Formula & Symmetry & System & Theory & Remark & Result \\
\hline
Fe3Co2Pt3Ni4 & Pm & Pd substituting for Ni (next to 4 Fe, 5 Ni and 3 Pt), 1 in 8 & hybrid DFT (HSE06) & - & electronic density of states near the Fermi level (within about 0.4 eV) 0.232 states/eV per atom; DOS spin polarization near E$_{F}$ -16.21 %; total magnetic moment per cell 36.81 Bohr magnetons; largest on-site spin moment 3.564 Bohr magnetons \\
spinel Mg$_{2}$VO$_{4}$ & - & - & AM05+U & - & electronic density of states near the Fermi level (within about 0.4 eV) 0.343 states/eV per atom; DOS spin polarization near E$_{F}$ 100 %; largest on-site spin moment 1.175 Bohr magnetons \\
LaRh$_{2}$GaGe & No. 107 & substitutional Si on the Ga site (Si$_{Ga}$), 1-in-5 replacement & hybrid DFT (HSE06) & - & electronic density of states near the Fermi level (within about 0.4 eV) 0.365 states/eV per atom \\
Y5Mo2S12 & C2/m & - & DFT (r2SCAN) & doubtful: a missing or small moment may come from starting with too little spin, or none & electronic density of states near the Fermi level (within about 0.4 eV) 0.317 states/eV per atom \\
Hf$_{6}$NO & No. 148 & substitutional C on the N site (C$_{N}$), 1-in-4 replacement & hybrid DFT (HSE06) & - & electronic density of states near the Fermi level (within about 0.4 eV) 0.375 states/eV per atom \\
6R-TaSe2 & R3m & - & rev-vdW-DF2 & - & electronic density of states near the Fermi level (within about 0.4 eV) 0.555 states/eV per atom \\
Nb$_{3}$S$_{4}$ & No. 176 & substitutional C on the S site (C$_{S}$) (4-fold site), 12.5% C-doped & mBEEF & - & electronic density of states near the Fermi level (within about 0.4 eV) 0.385 states/eV per atom \\
HfNi2Si2 & I4/mmm & Ru substituting for Hf, 1 in 5 & DFT-PBEsol & - & electronic density of states near the Fermi level (within about 0.4 eV) 0.522 states/eV per atom \\
TaSn$_{2}$PtSe$_{8}$ & No. 156 & substitutional Ga on the Sn site (Ga$_{Sn}$) (site 2 of 2), 12.5% Ga-doped & hybrid DFT (HSE06) & - & electronic density of states near the Fermi level (within about 0.4 eV) 0.217 states/eV per atom \\
ThCr2Si2-type LaCo2Si2 & I4/mmm & - & DFT-PBEsol & - & electronic density of states near the Fermi level (within about 0.4 eV) 0.787 states/eV per atom \\
Ga$_{8}$Al$_{3}$ & No. 12 & - & TM & - & electronic density of states near the Fermi level (within about 0.4 eV) 0.376 states/eV per atom \\
V$_{8}$W$_{5}$ & No. 166 & neutral W monovacancy (v$_{W}$) (6-fold site), 52 atoms/cell & DFT (r2SCAN) & - & electronic density of states near the Fermi level (within about 0.4 eV) 0.866 states/eV per atom \\
ZrCo$_{2}$Al & No. 225 & - & DFT-PBEsol & - & electronic density of states near the Fermi level (within about 0.4 eV) 0.590 states/eV per atom; DOS spin polarization near E$_{F}$ 33.70 %; largest on-site spin moment 0.574 Bohr magnetons \\
NbWS$_{4}$ & No. 160 & substitutional Se on the S site (Se$_{S}$) (site 3 of 8), 1-in-24 replacement & HSE06+D3(BJ) & - & electronic density of states near the Fermi level (within about 0.4 eV) 0.293 states/eV per atom \\
NbCoNiAl & F-43m & neutral Nb vacancy, 32-atom cell & TM & - & electronic density of states near the Fermi level (within about 0.4 eV) 0.784 states/eV per atom; DOS spin polarization near E$_{F}$ -12.18 %; total magnetic moment per cell 7.396 Bohr magnetons; largest on-site spin moment 1.016 Bohr magnetons \\
MgGa$_{6}$Al & No. 123 & neutral Mg monovacancy (V$_{Mg}$), 32 atoms/cell & DFT-PBEsol & - & electronic density of states near the Fermi level (within about 0.4 eV) 0.401 states/eV per atom \\
Au$_{4}$In$_{7}$Bi & No. 215 & - & hybrid DFT (HSE06) & - & electronic density of states near the Fermi level (within about 0.4 eV) 0.303 states/eV per atom \\
TaRe$_{3}$S$_{4}$Te$_{4}$ & No. 160 & - & hybrid DFT (HSE06) & - & electronic density of states near the Fermi level (within about 0.4 eV) 0.278 states/eV per atom \\
Au$_{8}$In$_{3}$ & No. 12 & neutral H interstitial (H$_{i}$), 33 atoms/cell & TM & - & electronic density of states near the Fermi level (within about 0.4 eV) 0.283 states/eV per atom \\
Sc$_{3}$ZnO & No. 176 & - & OFR2 & - & electronic density of states near the Fermi level (within about 0.4 eV) 0.808 states/eV per atom \\
La4Pt3Ni & Pmm2 & - & BEEF-vdW & - & electronic density of states near the Fermi level (within about 0.4 eV) 0.781 states/eV per atom \\
In$_{4}$BiTe$_{3}$ & No. 139 & neutral In monovacancy (V$_{In}$) (next to 1 Bi and 5 Te), 32 atoms/cell & DFT (r2SCAN) & - & electronic density of states near the Fermi level (within about 0.4 eV) 0.315 states/eV per atom \\
Mo$_{2}$V$_{2}$S$_{7}$Te & No. 156 & neutral Te on the S site (Te$_{S}$) (site 6 of 7), 36 atoms/cell & rVV10 & doubtful & electronic density of states near the Fermi level (within about 0.4 eV) 0.342 states/eV per atom \\
Ti$_{4}$C$_{3}$As & No. 194 & substitutional B on the C site (B$_{C}$) (site 1 of 2), 16.7% B-doped & DFT (r2SCAN) & - & electronic density of states near the Fermi level (within about 0.4 eV) 0.348 states/eV per atom \\